Within DD-r2SCAN, a silver atom occupying a zinc lattice site (Ag_Zn) in zinc blende SZn (net spin 1 μB at charge 0 and 0 μB at charge -1) (remark: such barriers missed their lab check, and real ones can be far lower) is found to have a Marcus activation energy for hole capture by the defect in charge state -1 of 0.30 eV.